First-principles data

## C₁₂H₁₀CuN₁₂ (space group No. 2), -1.5% (001) biaxial strain
PBE0-1/3 results
net magnetic moment μ: 0.0 Bohr magnetons per atom